First-principles data

cubic Rb₂O(100)/monoclinic ScTaO₄(111̄) stack
functional: r2SCAN+rVV10
work of separation: 0.34 J/m²
shortest distance across: 2.96 Å
interface dipole: -1.56 eV